crystal, symmetry, system, theory, remark, result
Sr2MgPt2Al, Ibam, -, r2SCAN meta-GGA, "metallic, and in good metals electrons carry most of the heat", "K/μ 2.57; longitudinal sound velocity vL 3.33 km s⁻¹; transverse sound velocity 1.68 km s⁻¹; vm 1.89 km s⁻¹; Debye temperature θD 195 K; κL,min 0.45 W/(m·K)"
Ni5ZnGa2, Cmmm, -, r2SCAN meta-GGA, -, hyperbolic spectral bandwidth Δ(ħω) 0.00 eV; mean imaginary part of the interband dielectric function from 800 to 2500 nm 62
TiNb₂Ru₅B₂, P4/mbm, -, r2SCAN meta-GGA, "metallic, and in good metals electrons carry most of the heat", "K/μ 1.77; longitudinal sound velocity vL 7.08 km s⁻¹; transverse sound velocity 4.02 km s⁻¹; vm 4.47 km s⁻¹; Debye temperature θD 566 K; κL,min 1.5 W/(m·K)"
Tl₂Ag₂ZrSe₄, C2/m, -, r²SCAN+rVV10, -, electron occupation of the 4p subshell per selenium atom 4.6; occupied Se 4p band center relative to the valence band maximum -2.81 eV
KS₆Br, P1̄, -, r²SCAN+rVV10 shifted to the HSE06 gap, -, static refractive index n(0) 2.07; ε_inf 4.30; real refractive index (589 nm) 2.18; long-wavelength birefringence 0.510; optical anisotropy Δn (589 nm) 0.611; Abbe no. 13
Sr₄AlSi₃, Pmm2, -, r2SCAN meta-GGA, -, mean imaginary part of the interband dielectric function from 800 to 2500 nm 9.2
RbF₄, P1, -, r2SCAN meta-GGA, -, G-modulus 5.6 GPa; Young's modulus E 14.8 GPa; transverse contraction ratio 0.33; D_calc 2.98 g/cm³; K 14.4 GPa; universal anisotropy index A^U 2.8
quadruple perovskite Cs₄Bi₂CdCl₁₂, -, -, r²SCAN+rVV10, -, "K/μ 2.12; longitudinal sound velocity vL 2.79 km s⁻¹; transverse sound velocity 1.50 km s⁻¹; vm 1.68 km s⁻¹; Debye temperature θD 158 K; κL,min 0.32 W/(m·K)"
La2Mg4CoIr, Amm2, -, r2SCAN meta-GGA, -, electron occupation of the 5d subshell per lanthanum atom 2.8; DOS-weighted average of E − EF over occupied La 5d states -1.93 eV; electron occupation of the 4f subshell per lanthanum atom 0.2; DOS-weighted average of E − EF over occupied La 4f states -1.42 eV; electron occupation of the 3d subshell per cobalt atom 7.9; DOS-weighted average of E − EF over occupied Co 3d states -2.14 eV
C₁₄H₁₄CdCl₂N₂O, P1̄, -, r²SCAN+rVV10, -, formation energy -0.2 eV/atom
Ti6AlSn, P-6m2, 119Sn Mössbauer spectrum, r2SCAN meta-GGA, -, chemical isomer shift of tin relative to SnO₂ or CaSnO₃ 1.49 mm/s; Sn quadrupole splitting 0.11 mm/s; principal EFG component Vzz at the Sn site -1.33 ×10²¹ V/m²; EFG asymmetry parameter η at the Sn site 0.00
NbMn₂B₄, Immm, -, r2SCAN meta-GGA, -, unscreened intraband plasma energy 3.96 eV; unscreened plasma energy (minimum over polarisation directions) 3.74 eV; lowest plasmon energy 23.84 eV; solar absorptance of an opaque sample 44 %; visible light transmittance of a 10 nm film 21 %; hyperbolic spectral bandwidth Δ(ħω) 0.00 eV
Rb2K4Co2O5, P42/mnm, -, r²SCAN+U, -, pressure derivative of the band gap 86.5 meV/GPa; computed band-gap deformation potential dE_g/d ln V -3.51 eV; computed change in the smallest direct energy gap per unit volumetric strain -3.50 eV; d(log moment)/d(log volume) 0.10; K 40.6 GPa
Mg₃ZnGa₃Ge₂, P6̄2m, -, r2SCAN meta-GGA, -, dNN(Ga–Ge) 2.61 Å; dNN(Zn–Ga) 2.64 Å; dNN(Mg–Zn) 2.79 Å
CaRh₄Si₂, P4₂/mnm, -, r2SCAN meta-GGA, -, reflectance at 450 nm 61 %; reflectance at 550 nm 58 %; reflectance at 633 nm 56 %; reflectance at 650 nm 56 %
KOsBr₆, R3̄m, -, r²SCAN+rVV10, -, electron occupation of the 3p subshell per potassium atom 6.0; occupied K 3p band center relative to the valence band maximum -12.93 eV; electron occupation of the 5d subshell per osmium atom 6.0; occupied Os 5d band center relative to the valence band maximum -3.74 eV; electron occupation of the 4p subshell per bromine atom 5.3; occupied Br 4p band center relative to the valence band maximum -2.09 eV
TaNb₂Ir, P4₂/mmc, -, r2SCAN meta-GGA, -, L* value 84; a* (CIELAB colour) 0.00; CIELAB yellow-blue coordinate b* 0.00; C* 0.00
FeCoPd₂P₂, P4̄m2, -, r2SCAN meta-GGA, -, formation energy -0.5 eV/atom
Mg₇Au₂Ga, P3m1, -, r2SCAN meta-GGA, -, G-modulus 23.6 GPa; Young's modulus E 62.2 GPa; transverse contraction ratio 0.32; D_calc 5.07 g/cm³; K 56.6 GPa; universal anisotropy index A^U 0.66
Sc₃CoPd₂, P4/mmm, -, r2SCAN meta-GGA, -, maximum spin moment within an atomic sphere 1.42 μB
Li4PuO5, I4/m, -, r²SCAN+U, -, net magnetization 0.0 Bohr magnetons per atom
Cu₂Au₈Ga, C2/m, -, r2SCAN meta-GGA, -, imaginary part of the interband dielectric function at 3 eV 8.6; imaginary part of the interband dielectric function at 5 eV 5.1
CsOsCl₆, R3̄m, -, r²SCAN+rVV10, -, formation energy -1.2 eV/atom
K₄BaH₆, Cmcm, -, r2SCAN meta-GGA, -, conduction-band effective mass along b 0.44 mₑ; effective electron mass in the a direction 0.68 mₑ; electron m* (∥ c) 1.6 mₑ